## Ag6SiWO8 (R3)
mBJ results
theoretical minimum direct band gap: 1.831 eV

## rutile VO2 (P42/mnm)
PBEsol results
DOS near E_F (about ±0.2 eV): 0.507 states/eV per atom
spin polarization near the Fermi level: 82.88 %
maximum local spin moment: 1.016 μ_B

## In2Sb2S3Te2Se, freestanding sheet
PBEsol results
theoretical E_gap: 0.91 eV

## Cr2MnP3 (P-3m1)
SevenNet-0 (machine-learned potential) results
remark: doubtful: it relaxed to a cell whose proportions differ from the given one's by over 8%
elastic constant C44: 136.8 GPa
Poisson's ratio from the Hill-averaged bulk and shear moduli: 0.318
longitudinal acoustic velocity (polycrystalline average): 6.603 km/s
polycrystalline shear wave velocity: 3.409 km/s
Debye temperature from elastic constants: 495.5 K

## In2AlNAs2 (I-4m2)
PET-MAD-S 1.6 (machine-learned potential) results
elastic constant C44: 45.64 GPa
Poisson's ratio from the Hill-averaged bulk and shear moduli: 0.300
estimated Vickers hardness (empirical correlation): 5.511 GPa
longitudinal acoustic velocity (polycrystalline average): 4.893 km/s
polycrystalline shear wave velocity: 2.614 km/s
Debye temperature from elastic constants: 311.2 K

## ordered In0.5Ga0.5S (P-6m2)
PET-OMat-S+D3(BJ) (machine-learned potential) results
V/N: 23.7 Å^3/atom

## MnGaSe2I (P2/m), using the MnGaSe2Br cell parameters
PBEsol results
mean nearest-neighbour distance: 2.540 Å
average nearest-neighbor distance at the 4-coordinate I site: 2.744 Å

## Be3Ti (R-3m), +2.4% [11-20] uniaxial strain
PBEsol results
theoretical E_gap: 0.00 eV

## ordered Na0.5Li0.5Cl (P4/mmm), -4.5% equibiaxial strain in (001)
PBE results
orientationally averaged electronic relative permittivity ε_r,∞: 2.724
polarization-averaged long-wavelength refractive index: 1.651
optical anisotropy Δn (n_e − n_o): 0.006

## ordered Zn0.5Cd0.5O (P4/mmm)
PBEsol results
V/N: 11.5 Å^3/atom

## NbMoS3Se, freestanding sheet, biaxially strained in plane by +0.5%
LDA results
DOS near E_F (about ±0.2 eV): 0.561 states/eV per atom

## Mg2YTaO6 (P4/mmm)
PBEsol results
remark: without LO-TO splitting
top zone-centre optical mode: 852 cm-1

## In2Al3P3As2 (R3m), +2.4% biaxial strain in the (0001) plane, other dimensions held
SCAN results
orientationally averaged effective hole mass (harmonic average): 0.249 m_0

## As3Sb (Pm), P = 0.5 GPa
PET-OMAD-S+D3(BJ) (machine-learned potential) results
V/N: 21.7 Å^3/atom

## rocksalt columbium carbide (Fm-3m)
r²SCAN+rVV10 results
DOS near E_F (about ±0.2 eV): 0.358 states/eV per atom
avg. Fermi velocity v_F: 8.328 10⁵ m/s
direction-averaged ω_p: 7.560 eV
orientation-averaged ρλ product: 7.222 10⁻¹⁶ Ω m²

## Li2HgCrF7 (Ima2)
PBE+U results
theoretical band gap on the k-point mesh, which may exceed the true gap (0 if below 0.1 eV): 1.94 eV